Q: What does DFT-r2SCAN give for interstitial boron at the (211) twin boundary in C11b WSi2 (optimal segregation site, A = 0.85 nm² per solute atom)?
A: The minimum B-Si distance from the solute is 1.88 Å, the minimum B-W distance from the solute is 2.27 Å, the q_Bader of the B solute is -2.35 e and the B solute Voronoi volume is 10.8 Å³.

Q: What does DFT-r2SCAN give for an O atom (bonded to 2 In and 1 Zn; 3.01 Å from the defect) at an O vacancy (charge 0; the missing O was bonded to 2 In and 1 Zn; nearest metals In at 1.7 Å, Zn at 2.0 Å, In at 2.2 Å, In at 3.1 Å and Zn at 3.8 Å) in amorphous In-Zn-O with In:Zn = 1:1 (remark: such values missed their lab check; a learned potential made the glass; the sign means little, as η is near 1)?
A: The C_Q(¹⁷O) is -4.54 MHz and the EFG tensor asymmetry is 0.90.

Q: What does LAK on r²SCAN geometries give for an O atom (bonded to 3 In; 3.25 Å from the defect) at interstitial H (charge +1; as a hydroxyl; nearest metals Zn at 2.4 Å, Zn at 2.4 Å, In at 2.6 Å, Zn at 2.7 Å and In at 2.9 Å) in a-InGaZnO4 obtained at a quenching rate of 3 K ps⁻¹ (remark: such values missed their lab check; a learned potential made the glass)?
A: The C_Q(¹⁷O) is 4.32 MHz.

Task: estimate the DFT-HSE06 result for Co substituting for Ti in tetragonal BaTiO3 (remark: the perfect host is probably unstable at 0 K; this method missed its lab check on levels).
Answer: emission bandwidth at 300 K for electron capture by a center of charge -1 0.77 eV

Task: estimate the r²SCAN+rVV10 result for the reaction O-H* + Ru(EtCp)2 → O-Ru(EtCp)* + EtCpH (Ru(EtCp)2 = bis(ethylcyclopentadienyl)ruthenium) at a full inhibitor layer of 2,2,6,6-tetramethyl-3,5-heptanedione (enol) (bound by Hthd + OH* → C11H19O2* + H2O; 1.4 per nm²), less one molecule per cell, on amorphous SiO2 with 4.1 OH/nm² (lateral cell area: 1.45 nm²) (remark: one patch of a glass that a learned potential made; the slab has a lower form).
Answer: q_Bader of the reacting O atom at the transition state -1.45 e, q_Bader of the reacting H atom at the transition state 0.46 e, q_Bader of the reacting Ru atom at the transition state 0.74 e and q_Bader of the reacting C atom at the transition state -0.20 e

Task: estimate the optB88-vdW//rev-vdW-DF2 result for atomic C on the mixed Al/Ir-terminated IrAl(110) surface (remark: the same calculation in rev-vdW-DF2 missed its lab check).
Answer: E_form using CH4 gas and H2 gas as references 2.44 eV

Q: What does r²SCAN+rVV10 give for NH2 adsorption on clean P6_3mc ZnO(10-10) (molecular adsorption, coverage 0.75 nm⁻²) (remark: not checked against measurements; a self-trapped state could be lower; the gap nearly closes, so it's sensitive to the cell and method)?
A: The energy of adsorption, negative when adsorption is favorable is -1.44 eV.

Task: estimate the RPBE ΔSCF on r²SCAN+rVV10 geometries result for an N atom (bonded to N, and to Si and 2 Ti of the surface; one of 2 alike) of intact adsorbed N2 on bare C54-TiSi2(001) (coverage 0.64 per nm²) (remark: not checked against measurements; the thin slab distorts; the surface is metastable, as it has a lower form; a bond of the surface opens).
Answer: N 1s XPS BE shift (ref. N bonded to N in N2 gas, adsorbate-free surface WF added) -7.91 eV

Q: What does LDA on r²SCAN geometries give for the (111) coherent twin boundary in cubic BP (F-43m, no. 216) (rotation twin)?
A: The −eΔφ across the fault, going toward the cation face (φ = electrostatic potential) is -0.049 eV.

Q: What does BEEF-vdW on rev-vdW-DF2 geometries give for an ordered monolayer of the phosphonic acid C11H25O3P (R-PO(OH)2 → RPO3H* + ½ H2, R = undecyl) on bare Cu(100) (4.51 molecules per nm², 2 per cell) (remark: not checked against measurements)?
A: The energy change per molecule on reaction of the gas with the uncoated surface (negative if energy is released) is -1.96 eV and the work function of the bare surface is 4.73 eV.

Q: What does rev-vdW-DF2 give for Ru(CF3C(O)CC(CF3)O)(ads) on Ru(0001)?
A: The maximum C–F bond distance in the adsorbate is 1.39 Å.

Q: What does DFT (LDA) give for perovskite SrHfO3 with 1 Mg for Sr in 8 formula units (stress-free, space group Pm, pseudocubic axes a ≤ b ≤ c) (remark: the same calculation in r2SCAN+rVV10 missed its lab check)?
A: The soft phonon frequency for polarization along a is 94 cm-1, the frequency of the soft mode polarized along b is 191 cm-1, the c-axis soft-mode frequency is 189 cm-1, the fraction of the a-axis ionic permittivity due to the soft mode is 0.10, the b-axis soft-mode contribution normalized to the b-axis ionic dielectric constant is 0.25 and the fraction of the c-axis ionic permittivity due to the soft mode is 0.13.

Q: What does ωB97M-V/SMD//B3LYP-D4 with 12 explicit outer waters and a learned potential's vibrations give for the aqueous conversion of [Cr(C2H4NO2)(H2O)4]²⁺ (octahedral, quartet, ligand bound by 1 amine N and 1 carboxyl O) to [Cr(C2H5NO2)(OH)(H2O)4]²⁺ (octahedral, quartet, ligand bound by 1 carboxyl O, protonated at amine N) (balanced by liquid water; ligand, in any protonation state: glycinate) (remark: not checked against measurements; unsure by about 10 kJ/mol)?
A: The standard Gibbs energy change at 25 °C is 1.0 kJ mol⁻¹.

Task: estimate the DFT-r2SCAN result for P21/c ZrO2 with 12.5% of the cations replaced by Y, charge-balanced by O vacancies at 3.12% site concentration (σ = 0, single SQS configuration, Zr28Y4O62).
Answer: average low-frequency dielectric constant at constant strain 19.8, mean optical dielectric constant 4.68, smallest principal static relative permittivity, strain-clamped 17.1, middle principal static relative permittivity at fixed strain 20.3 and largest principal low-frequency dielectric constant, clamped (fixed strain) 21.9

Task: estimate the CCSD(T)//PBE0-D3(BJ) result for the gas-phase reaction AlH(CH3)Cl → AlH(CH3) + Cl (remark: not checked against measurements).
Answer: Δ_rH(298 K) 503.9 kJ mol⁻¹

Q: What does LAK + Landauer transport give for a symmetric Σ7 (321)[-111] tilt grain boundary in NiAl (CsCl structure) decorated with Cl on Ni sites (with 1.09 solute atoms per square nanometre) (remark: the same calculation in r2SCAN missed its lab check on pure metals' clean boundaries; may not be converged)?
A: The excess specific resistance relative to the clean boundary is 0.017 fΩ m², the specific resistance is 0.808 fΩ m², the mean reflection coefficient for electrons is 45.7 % and the Landauer G/A is 0.5659 ×10¹⁵ S/m².